monoclinic RbCaPS$_{4}$ (P2$_{1}$/m) by r²SCAN+SOC → spin splitting of the valence band 0.00 meV, spin-splitting coefficient α$_{VB}$ 0.00 eV Å, conduction-band spin splitting Δ$_{c}$ 0.00 meV, CB spin-splitting coefficient α 0.00 eV Å
tetragonal LaCuAsO (P4/nmm) by r²SCAN → ε$_{1}$ at 633 nm 8.2, imaginary part of the dielectric constant at a wavelength of 633 nm 0.94
orthorhombic IrInSn$_{3}$ (Pmma) by r²SCAN → maximum ρλ over the transport axes 20.8 ×10⁻¹⁶ Ω m²
Cs6AuH3F2 (C2/m) by HSE06 → calculated min. direct gap 2.86 eV, calculated band gap including spin-orbit coupling 2.80 eV, calculated smallest direct gap including spin–orbit coupling (SOC) 2.80 eV